Relaxed structures from a DFT study of O on N's site next to S on N's site in BN (F-43m)

They can include metastable forms, forms that only their symmetry keeps from distorting, and reference structures, such as a clean host or a free molecule. Many lattices were held, and may come from another functional. Learned potentials proposed many of the starting structures, and made any amorphous part.

A supercell with the defect (108 B, 106 N, 1 O and 1 S atoms), relaxed in r2SCAN:
216
Lattice="0 10.8294 0 -10.8294 0 0 0 0 10.8294" pbc="T T T"
B -3.61 0.009 0.003
B -9.015 1.825 0.003
B -5.396 1.826 0.001
B -1.818 1.823 0.012
B -10.827 3.621 0.012
B -7.217 3.622 0
B -3.613 3.607 0.004
B -9.023 5.435 0.011
B -1.834 5.385 0.012
B -3.617 7.209 -0.001
B -0.11 7.155 0.029
B -1.846 9.017 0.007
B -0.104 0.088 0.138
B -8.546 8.826 0.198
N -8.098 6.347 0.846
N -9.927 0.929 0.937
N -6.278 0.937 0.901
N -2.717 0.912 0.912
N -8.119 2.713 0.903
N -4.51 2.717 0.905
N -0.905 2.711 0.912
N -9.928 4.519 0.908
N -6.322 4.521 0.899
N -2.725 4.494 0.908
N -4.51 6.309 0.903
N -0.971 6.264 0.911
N -6.268 8.129 0.895
N -2.726 8.115 0.909
N -4.501 9.937 0.904
N -7.971 10.012 0.928
N -0.966 9.93 0.95
O -10.295 7.967 1.057
B -8.784 7.648 1.376
B -8.999 0.002 1.809
B -5.389 0.022 1.813
B -1.845 0.008 1.839
B -7.211 1.818 1.805
B -3.614 1.815 1.814
B -0.001 1.829 1.834
B -9.027 3.627 1.808
B -5.422 3.619 1.806
B -1.815 3.605 1.821
B -7.243 5.442 1.799
B -3.619 5.406 1.811
B -5.406 7.219 1.805
B -1.84 7.198 1.826
B -3.617 9.025 1.815
B -7.135 9.075 1.842
B -0.003 5.417 1.853
B -0.11 8.995 1.869
N -8.115 0.907 2.711
N -4.506 0.916 2.716
N -0.91 0.904 2.719
N -9.929 2.716 2.719
N -6.32 2.716 2.708
N -2.716 2.703 2.716
N -8.133 4.525 2.7
N -4.522 4.511 2.711
N -0.931 4.485 2.722
N -6.326 6.326 2.699
N -2.728 6.303 2.721
N -4.51 8.121 2.715
N -8.098 8.178 2.677
N -9.934 9.9 2.679
N -2.729 9.93 2.729
N -6.265 9.953 2.731
N -10.014 6.249 2.775
N -0.971 8.113 2.76
B -7.208 0.008 3.616
B -3.615 0.004 3.623
B -9.023 1.811 3.612
B -5.416 1.814 3.612
B -1.81 1.805 3.622
B -7.231 3.625 3.602
B -3.617 3.609 3.615
B -0.008 3.61 3.624
B -9.075 5.436 3.588
B -5.427 5.418 3.606
B -1.814 5.4 3.624
B -7.244 7.225 3.582
B -3.619 7.213 3.618
B -0.003 7.171 3.607
B -9.023 9.013 3.589
B -5.4 9.029 3.622
B -1.834 9.012 3.639
B -0.004 10.823 3.607
N -9.927 0.896 4.508
N -6.313 0.911 4.514
N -2.707 0.902 4.521
N -8.124 2.712 4.51
N -4.515 2.709 4.516
N -0.908 2.697 4.524
N -9.936 4.491 4.533
N -6.325 4.517 4.507
N -2.718 4.502 4.522
N -8.133 6.324 4.499
N -4.522 6.313 4.513
N -0.931 6.302 4.539
N -9.928 8.116 4.505
N -6.322 8.125 4.503
N -2.725 8.116 4.53
N -8.121 9.929 4.504
N -4.506 9.93 4.522
N -0.905 9.923 4.516
B -9.02 -0.001 5.405
B -5.407 0.004 5.411
B -7.217 1.814 5.407
B -3.609 1.805 5.418
B 0 1.8 5.417
B -9.031 3.611 5.413
B -5.419 3.614 5.411
B -1.808 3.603 5.421
B -7.231 5.422 5.399
B -3.617 5.409 5.415
B -0.008 5.4 5.414
B -9.027 7.216 5.397
B -5.422 7.218 5.405
B -1.815 7.203 5.419
B -10.827 9.012 5.403
B -7.217 9.025 5.402
B -3.613 9.02 5.417
B -1.802 10.826 5.417
N -8.115 0.908 6.306
N -4.506 0.905 6.317
N -0.897 0.894 6.325
N -9.926 2.703 6.321
N -6.316 2.712 6.312
N -2.706 2.701 6.323
N -8.124 4.514 6.312
N -4.515 4.508 6.315
N -0.908 4.5 6.327
N -9.929 6.305 6.308
N -6.321 6.316 6.308
N -2.716 6.308 6.322
N -8.119 8.122 6.311
N -4.51 8.119 6.307
N -0.905 8.112 6.313
N -9.923 9.922 6.314
N -6.304 9.931 6.301
N -2.707 9.923 6.315
B -7.191 0.01 7.188
B -3.603 0 7.216
B -9.016 1.819 7.205
B -5.406 1.811 7.213
B -1.8 1.8 7.224
B -7.217 3.617 7.21
B -3.609 3.606 7.219
B 0 3.607 7.224
B -9.023 5.413 7.213
B -5.416 5.412 7.21
B -1.81 5.402 7.219
B -7.211 7.219 7.206
B -3.614 7.21 7.209
B -0.001 7.19 7.195
B -9.016 9.022 7.199
B -5.396 9.023 7.198
B -1.818 9.012 7.201
B -10.821 10.818 7.215
N -9.911 0.907 8.117
N -6.302 0.914 8.111
N -2.699 0.899 8.125
N -8.115 2.718 8.116
N -4.506 2.708 8.119
N -0.897 2.699 8.13
N -9.927 4.516 8.128
N -6.313 4.51 8.113
N -2.707 4.503 8.122
N -8.115 6.313 8.118
N -4.506 6.308 8.108
N -0.91 6.305 8.12
N -9.927 8.087 8.095
N -6.279 8.123 8.087
N -2.717 8.112 8.112
N -8.077 9.937 8.083
N -4.5 9.93 8.111
N -0.915 9.907 8.113
B -8.897 0.085 8.939
B -0.104 8.886 8.936
B -5.392 0.011 9.013
B -10.821 1.809 9.035
B -7.191 1.836 9.014
B -3.603 1.808 9.024
B -9.02 3.619 9.025
B -5.407 3.613 9.02
B -1.802 3.607 9.028
B -7.207 5.408 9.016
B -3.615 5.401 9.02
B -0.004 5.417 9.03
B -8.999 7.216 9.023
B -5.389 7.211 9.002
B -1.845 7.185 9.016
B -7.148 9.029 8.976
B -3.61 9.021 9.015
B -1.81 10.823 9.031
N -7.971 8.096 9.841
N -8.077 0.941 9.917
N -4.5 0.913 9.923
N -0.915 0.911 9.946
N -9.923 2.71 9.931
N -6.304 2.724 9.922
N -2.707 2.709 9.93
N -8.121 4.52 9.924
N -4.506 4.502 9.924
N -0.905 4.508 9.931
N -6.265 6.293 9.901
N -2.729 6.295 9.923
N -4.501 8.12 9.916
N -0.966 8.074 9.924
N -6.278 9.945 9.909
N -2.712 9.926 9.927
N -9.934 6.345 9.954
S -9.857 9.814 10.04
B -7.148 0.048 10.825
B -5.4 5.402 10.824
B -7.135 7.182 10.779
B -5.388 9.031 10.823
